DFT results

We ran r²SCAN+rVV10 on the reaction Si* + F* + SiCl4(g) → SiCl* + SiFCl3(g) at a top Si atom (originally bonded to 3 O and 1 F) on (101) surface of α-cristobalite SiO₂ with 4.9 F/nm² (1.63 nm² supercell) (remark: not checked against measurements) and found that its reaction energy of the ligand's uptake is -0.01 eV. We ran HSE06 ΔSCF on r²SCAN+rVV10 geometries on a C atom (bonded to 3 H and N; one of 8 alike) of gaseous tetrakis(dimethylamido)titanium (Ti(NMe2)4) (free molecule) and found that its core-level C 1s binding energy (from the vacuum level, calibrated to one measured line) is 290.80 eV and its core-level C 1s binding-energy shift (relative to C bonded to 4 H in gaseous CH4) is -0.04 eV.